{"formula": "Cl₃RbSn(100) surface", "sg": "P2₁/m", "case": "t_film = 16.5 Å", "xc": "DFT-r2SCAN", "ionization energy [eV]": 6.11}